## ordered LaAl0.5Ga0.5O3 (space group No. 14)
HSE results
remark: doubtful
mh* (harmonic average over directions): 1.464 m_0

## Zr3TiNi4In2Sb2 (space group C2)
r²SCAN results
remark: doubtful
mh* (harmonic average over directions): 1.096 m_0